Formula	Space group	System	Theory	Remark	Result	measured
RbKAuAs	Ama2	-	r2SCAN meta-GGA	-	lowest q = 0 optical phonon frequency ν_opt (minus sign if imaginary) 42.22 cm⁻¹	-
PZT 50/50 (Pb2ZrTiO6)	Cm	-1.5% (010) biaxial strain	MACE-MPA-0 (machine-learned potential)	-	lowest q = 0 optical phonon frequency ν_opt (minus sign if imaginary) 11.77 cm⁻¹	-
K3GeSe3	C2/m	-1.2% (010) biaxial strain	DFT (PBEsol)	-	lowest q = 0 optical phonon frequency ν_opt (minus sign if imaginary) 48.47 cm⁻¹; average electronic part of the relative permittivity 4.617; orientationally averaged refractive index in the long-wavelength limit 2.149	-
CaPb2WO6	C2/m	-	OFR2	doubtful: the cell and its end members may not have kept one structure	ΔE_mix vs. C2/m Ca3WO6 and C2/m Pb3WO6 -44.55 meV per atom	-
NiAs-type NbS	P63/mmc	-	HSE06 hybrid DFT	without LO-TO splitting	highest Γ-point phonon frequency 397 cm⁻¹	-
rhombohedral aluminum carbide	-	(11-20) plane strained biaxially by +1.5%, remaining dimensions unchanged	HSE06 hybrid DFT	-	calculated E_gap 2.08 eV	unstrained Al4C3 (R-3m): band gap = 3.0 eV (approximate value)
Al5N2PAs2	R3m	-	DFT-LDA	doubtful: it includes the strain energy of another functional's geometry	heat of formation -0.70 eV atom⁻¹	-
K2BeGeTe4	I-4	+1% (001) biaxial strain	r2SCAN meta-GGA	-	E_strained − E_unstrained 0.972 meV per atom; half-trace of the in-plane stress tensor (compression negative) 0.457 GPa	-